Simulation summary

rev-vdW-DF2 predicts that ordered CuAl0.5Ga0.5S2 (space group I-4) has an alloy formation enthalpy from the I-42d parent compounds CuAlS2 and CuGaS2 of 1.452 meV atom⁻¹.